Computed values

AlSc$_4$Y$_2$N$_7$ (R$\bar{3}$m, no. 166), neutral Li in an interstitial position (Li$_{\mathrm{i}}$), 42-atom cell, μ$_i$ = μ$_i$(pure element) / AM05 (remark: doubtful: it includes the strain energy of another functional's geometry) / E$_{form}$: 1.76 eV
Zn2SnAs3 (Cc), neutral Sn vacancy, 36-atom cell, from the pure elements / PET-MAD-S 1.6 (machine-learned potential) / E$_{form}$: 0.81 eV
PtAu (P4/nmm), neutral Pt-on-Au antisite, 36-atom cell, Pt-rich / PET-OMAD-S (machine-learned potential) / E$_{form}$: 0.20 eV
Al$_3$PO$_7$ (R3m, no. 160), neutral O vacancy (VO) (2-fold site), 33-atom cell, μ$_i$ = μ$_i$(pure element) / r2SCAN (remark: doubtful: two programs disagree under PBEsol) / E$_{form}$: 5.09 eV